Calculated properties

HSE06 (relaxed in HSE06) predicts that nitrogen substituting for oxygen in amorphous indium zinc oxide with In:Zn = 1:1 (O site, original bond lengths Zn–O 1.95 Å, In–O 2.07 Å, Zn–O 2.08 Å, In–O 2.14 Å, EF at the CBM, referenced to ½N₂ and ½O₂) (remark: a learned potential made the glass; not checked against measurements, and a related check on crystals missed; one site in one model) has a charged-state formation energy (q = +1) of 5.88 eV, a charged-state formation energy (q = 0) of 4.92 eV and a charged-state formation energy (q = -1) of 3.96 eV.
PBE0-D3(BJ)/SMD//B3LYP-D4 with no outer waters gives the aqueous-phase complexation reaction Hf(OH)₄(H₂O)₂ + C₄H₆O₆ ⇌ Hf(C₄H₃O₆)(OH)(H₂O)₃ + 2 H₂O (ligand, in any protonation state: L-tartrate) (remark: not checked against measurements, and ωB97M-V/SMD's mean absolute error on binding constants is 8.1 log units) a log K value for the reaction at 25 °C of 9.7.
RPBE on rescaled rev-vdW-DF2 geometries gives carbon replacing one tantalum atom 3.7 Å below the nitrogen-terminated (101̄1) face of ε-phase TaN (relaxed C position: off-site) (remark: the same calculation in rev-vdW-DF2 missed its lab check on pure metals; metastable, as a structure with a displaced host atom lies over 1 eV lower) a formation energy of substitutional C at the Ta site with respect to CH₄(g) − 2 H₂(g) and Ta(s) of 8.30 eV.
r2SCAN+rVV10 gives the reaction MoO2Cl2 → MoO2Cl* + Cl* at a full inhibitor layer of chlorotrimethylsilane (bound by SiMe3Cl → SiC3H9* + Cl*; 2.0 per nm²) on pristine Mo(110) (surface cell area 1.54 nm²) (remark: an unconfirmed saddle; the inhibitors move aside, over an unknown barrier) a Bader atomic charge of the Cl atom taking part in the reaction, at the transition state of -0.63 e.
optB88-vdW//r2SCAN+rVV10 predicts that the reaction MoCl5 → MoCl5* (between the inhibitors) at a full inhibitor layer of hexanethiol (bound by HexSH → C6H13S* + ½ H2; 6.1 per nm²), less one molecule per cell, on pristine W(110) (surface cell area 1.48 nm²) (remark: not checked against measurements; the inhibitors move aside, over an unknown barrier; the reference layer relaxed to a lower form) has a reaction energy to the adsorbed products, relative to the separated reactants of -3.30 eV.
transition-state theory on r2SCAN+rVV10 gives the reaction [C4H9S]* + MoCl5 → Cl* + [C4H9S]MoCl4 at a full inhibitor layer of butanethiol (bound by BuSH + OH* → C4H9S* + H2O; 3.0 per nm²) on hydroxylated m-ZrO₂(1̄11) with 4.5 bridging OH/nm² (1.33 nm² surface unit cell, gas-phase pressure of 10 Pa) (remark: not checked against measurements; in the adsorbed product the ligand only bridges to the surface; with estimated vibrations) an Ea,des of the gaseous product at 400 °C (Arrhenius) of 1.63 eV, a log10(ν_des / s⁻¹) of the gaseous product at 400 °C of 19.6 and a log10 of the desorption rate constant of the gaseous product in s⁻¹ at 400 °C of 7.4.
transition-state theory on rev-vdW-DF2//r2SCAN+rVV10 gives the reaction O-[C4H12NSi]* + Hf(NEtMe)4 → O-Hf(NEtMe)3* + [C4H12NSi]NEtMe (Hf(NEtMe)4 = tetrakis(ethylmethylamido)hafnium) at a full inhibitor layer of bis(dimethylamino)dimethylsilane (bound by SiMe2(NMe2)2 + H* → SiC4H12N* + C2H7N; 1.7 per nm²), less one molecule per cell, on amorphous HfO₂ with 6.7 OH/nm² (1.19 nm² surface unit cell, gas-phase pressure of 10 Pa) (remark: not checked against measurements; crowded by its periodic images; from a constrained structure, not a true saddle; one patch of a glass that a learned potential made; with estimated vibrations) a base-10 logarithm of the per-site net rate in s⁻¹ at 150 °C, assuming no competing reactions of -9.0, a base-10 logarithm of the per-site net rate in s⁻¹ at 250 °C, assuming no competing reactions of -8.6 and a base-10 logarithm of the per-site net rate in s⁻¹ at 350 °C, assuming no competing reactions of -8.4.
ωB97X-D3(BJ) predicts that gaseous RuH2(CO)4⁻ (doublet, anion of: tetracarbonyldihydridoruthenium) has a smallest ∠(C–Ru–H) of 82 deg, a ∠(C–Ru–H)_max of 169 deg and an angle subtended at Ru by two H atoms of 80 deg.
ωB97X-D3(BJ) gives MoO₂F₂ + SiH₂Cl₂ → MoO₂(SiHCl₂)F + HF (silylation, gas phase) a distance between the newly bonded H and F atoms in the second product of 0.93 Å and a Mayer bond order between the newly bonded H and F atoms in the second product of 0.97.
r2SCAN+rVV10 predicts that the reaction H(g) + CH3* → CH2* + H2(g) (abstraction by a radical) at a surface C atom at a step's edge on otherwise hydrogen-terminated 4H-SiC(0001) surface with steps one bilayer high (H on an adjacent C, 2.62 nm² surface cell) has a TS distance between the two H atoms that become bonded of 0.98 Å, a transition-state interatomic distance of the C–H bond broken in the reaction of 1.31 Å and a minimum possible magnitude of the imaginary frequency at the saddle point of 1288 cm⁻¹.
RPBE gives NiAl (CsCl prototype), Σ5 (210)[001] symmetric tilt grain boundary, interstitial F (solute concentration at the boundary of 1 atom/0.73 nm²) (remark: not checked against measurements) an effect of solute on work of separation, per solute atom, Rice-Wang (positive = cohesion-enhancing, negative = embrittling), ground-state solute site on either fracture surface of -2.88 eV.
PBEsol ΔSCF on r2SCAN+rVV10 geometries gives a C atom (in C2H5; bonded to 2 H and C, and to Ir of the surface; one of 2 alike) of the adsorbed product of the step ZnEt* → Zn* + Et* (earlier: ZnEt2 dissociates at its bond to Et) on bare Ir(111) (coverage 0.98 per nm²) (remark: its lab check passed, but had no case like this; the product may have lower forms) a C 1s core-electron binding energy (CEBE) from EF on a scale anchored to one measured line of 283.09 eV.